{"compound": "Ga2 La1", "system": "(11-20)-cut slab, ~8 Å thick, outermost Ga replaced by Ge", "method": "DFT-PBE", "remark": "doubtful", "DOS within ~0.2 eV of EF [states/eV per atom]": 0.504}
{"compound": "Pt3CoSi4", "space_group": "Cmc21", "method": "PET-OMat-S (machine-learned potential)", "bulk modulus [GPa]": 178}
{"compound": "rhombohedral Co1 Ni1 Si4", "space_group": "R-3m", "method": "DFT-PBEsol", "DOS within ~0.4 eV of EF [states/eV per atom]": 0.187}
{"compound": "orthorhombic B2 Nb1 W1 (010)", "space_group": "Amm2", "system": "thickness t = 4.8 Å", "method": "DFT (LDA)", "mean NN distance [angstrom]": 2.025, "film thickness (nucleus to nucleus) [angstrom]": 3.105, "minimum distance between any two atoms [angstrom]": 1.767}
{"compound": "hexagonal I1 Mo1 P1", "space_group": "P6_3mc", "system": "two-dimensional (2D) nanosheet, 1-layer", "method": "r²SCAN+rVV10", "remark": "doubtful: the average over energy may be far from the value at the Fermi level itself, and can even change the other way", "DOS within ~0.2 eV of EF [states/eV per atom]": 1.117}
{"compound": "monoclinic As1 In8 N7", "space_group": "Cm", "system": "Zn substitutional on In (site 8 of 8), 6.25% Zn-doped", "method": "DFT-PBE", "a-axis lattice constant [angstrom]": 25.12, "length of lattice vector b [angstrom]": 3.573, "cell length c [angstrom]": 6.385, "average nearest-neighbor distance at the 4-coordinate dopant site [angstrom]": 2.279, "change in cell volume per atom [%]": -0.461}
{"compound": "cubic Te (tellurium)", "space_group": "Pm-3m", "method": "PBE+D3", "bulk modulus [GPa]": 55, "experimental value": "Te (P3121): bulk modulus 23 GPa (298 K)"}
{"compound": "monoclinic B4 Co1 Fe2 Ni1", "space_group": "Pm", "system": "Mn substitutional on Fe (site 1 of 2), 1 of 8 replaced", "method": "DFT-PBE", "ΔE_sub [eV]": -0.2}